Calculated properties

- gaseous Ir(CO)⁺, triplet, cation of: carbonyliridium: ωB97X-D3(BJ) ZPE 0.221 eV
- interstitial O near the interface of HfO2/SiO2 on Si(001), 0.6 Å into the Si from interface 1, the upper (001) face of Si against SiO2, bonded to 2 Si at charge 0, bonded to 2 Si at charge -2: HSE06 hybrid DFT (remark: one site in one model; shallow levels aren't counted) stable charge q for E$_{V}$ ≤ E$_{F}$ ≤ E$_{C}$ of Si 0.00 e
- Sr-doped anatase TiO$_{2}$ with 2 Sr substituting for Ti and 2 oxygen vacancies per 8 formula units, lowest arrangement found, stress-free, space group P-1, the ideal anatase cell's axes a ≤ b: DFT-LDA (remark: not checked against measurements; the anatase cell is probably only metastable; the anatase cell is partly reconstructed) lattice parameter a 3.675 Å, cell parameter along the b axis 3.924 Å, lattice parameter c 10.724 Å, volume per f.u. 38.45 Å^3, greatest deviation of any interaxial angle from 90° 4.4 degrees
- fcc Al, diffusion of interstitial B, path: the lowest for long-range travel: DFT (PBEsol) (remark: this method missed its lab check) migration volume ΔV$_{m}$ = ∂E$_{m}$/∂P 4.5 Å^3, biaxial strain sensitivity of the activation energy for migration, (111) plane, tension positive, signed minimum over orientations -92 meV/%, dE_m/dε for in-plane biaxial strain, (111) plane (ε > 0 in tension, max. over orientations) 41 meV/%, lowest (signed) strain coefficient of the migration energy among orientations, under uniaxial tension along [100] -43 meV/%, largest (most positive) strain coefficient of the migration energy among orientations, under uniaxial tension along [100] 65 meV/%
- a-Al$_{2}$O$_{3}$ with a surface OH coverage of 7.2 per nm², reaction O-H* + SiH4 → O-SiH3* + H2, 1.11 nm² cell, gas at 10 Pa: transition-state theory on r²SCAN+rVV10 (remark: this method missed its lab check on sticking probabilities; a higher saddle may lie on the way; an unconfirmed saddle; an upper limit; from a constrained structure, not a true saddle; includes a surface proton's move; one patch of a glass that a learned potential made; other bonds change too; the slab has a lower form) Arrhenius activation energy E$_{a}$ with the adsorbed state as initial state, T = 250 °C 0.67 eV, log10(A / s⁻¹) for the reaction from the adsorbed state at 250 °C 11.6, log10[k(250 °C)/s⁻¹] for the adsorbed precursor state reacting 5.1
- the reaction MoOCl3* → MoCl3* + O* on Si-terminated Mo3Si(110): rev-vdW-DF2 (remark: the barrier may be too low, as DFT didn't follow the whole path) breaking Mo-O bond distance at the TS 2.76 Å, rigid-slab imaginary frequency at the first-order saddle point, given as a positive number 154 cm⁻¹, net adsorbate charge at the transition state from Bader analysis -1.85 e, zero-point energy contribution to the forward activation barrier -0.02 eV
- gas-phase dissociation GeMe(SiH3) → GeMe + SiH3: ωB97M-V//ωB97X-D3(BJ) (remark: not checked against measurements) 0 K bond dissociation energy 2.40 eV
- amorphous indium gallium zinc oxide with an atomic ratio of In:Ga:Zn = 5:1:6, In atom (bonded to 6 O; 3.53 Å from the defect) at interstitial H (charge -1; as H on metal; nearest metals In at 1.9 Å, Zn at 1.9 Å, Zn at 3.0 Å, In at 3.1 Å and In at 3.3 Å): LAK on r²SCAN geometries (remark: such values missed their lab check, which had only other elements; a learned potential made the glass; usually not the lowest form at this charge) ¹¹⁵In NQCC (C_Q) -132 MHz
- gas-phase dissociative electron attachment e⁻ + InH3(PMe3) → InH2(PMe3) + H⁻: ωB97M-V//ωB97X-D3(BJ) (remark: not checked against measurements) thermochemical onset at 0 K 2.39 eV
- monoclinic HfO$_{2}$ in No. 14, substitutional Te impurity at the O site, on the O site with 3 Hf neighbours at a mean 2.08 Å, net spin 0 μB at charge 0 and 1 μB at charge -1: DD-r²SCAN (remark: from an extrapolated curve; such values missed their lab check) E$_{rel}$ (q = -1, from the q = 0 geometry) 0.77 eV, mean number of phonons emitted (Huang–Rhys factor) on relaxing in charge state -1 from the charge 0 geometry 22
- the gas-phase dissociative electron attachment e⁻ + IrF(CO)2 → IrF(CO)⁻ + CO: PBE0-D3(BJ)//ωB97X-D3(BJ) (remark: not checked against measurements) thermochemical onset at 0 K -0.29 eV
- an isolated pair of neutral N and P atoms, lowest electronic state found, head-on collision, by centre-of-mass energy: scalar-relativistic PBE0 (remark: not checked against measurements) minimum interatomic separation R$_{min}$ in a collision at 1 eV 1.158 Å, minimum interatomic separation R$_{min}$ in a collision at 3 eV 1.127 Å, minimum interatomic separation R$_{min}$ in a collision at 10 eV 1.050 Å, minimum interatomic separation R$_{min}$ in a collision at 30 eV 0.926 Å, minimum interatomic separation R$_{min}$ in a collision at 100 eV 0.721 Å, minimum interatomic separation R$_{min}$ in a collision at 300 eV 0.4929 Å
- TiO$_{2}$ with a rutile-type crystal structure, (001) film clamped to the lattice of WO2, space group I-4: DFT (PBEsol) (remark: not checked against measurements) lowest zone-center optical phonon frequency of the 24-atom cell without LO-TO splitting 110 cm⁻¹, highest Γ-point optical phonon frequency (24-atom cell, without LO-TO splitting) 770 cm⁻¹
- gas-phase reaction Hf(OSiMe3)4 → Hf(OSiMe3)3 + OSiMe3: PBE0-D3(BJ) Hf-O bond length to the leaving ligand in the reactant 1.931 Å, total Mayer-Wiberg bond order to the leaving ligand 0.95, relaxed force constant of the cleaved bond, before cleavage 381 N/m, total Bader charge of the departing ligand in the reactant complex -0.68 e, D$_{e}$ (frozen fragment geometries) 592 kJ mol⁻¹
- gaseous SbMe2(NCO), name: (isocyanato)dimethylantimony: ωB97M-V without VV10//ωB97X-D3(BJ) (remark: not checked against measurements) average static electronic dipole polarizability 13.5 Å^3
- transfer of one (CH$_{3}$)$_{3}$CN ligand from adsorbed W((CH$_{3}$)$_{3}$CN)2 to the W(110) surface (leaving adsorbed W((CH$_{3}$)$_{3}$CN)): optB88-vdW//rev-vdW-DF2 (remark: the same calculation in rev-vdW-DF2 missed its lab check; no saddle, and the path may rise further) maximum energy along the proposed reaction path, relative to the adsorbed reactant 0.87 eV